Computed values

When Mg2Zn3STe4 in R3m (on the lattice of Cd3Mg2STe4) is calculated with r2SCAN (remark: without LO-TO splitting), the ω_max(Γ) is 320 cm-1.
We ran PBEsol on Sn2Ge5Si in P3m1 (-1.5% uniaxial strain along [0001]) (remark: without LO-TO splitting) and found that its ω_max(Γ) is 375 cm-1.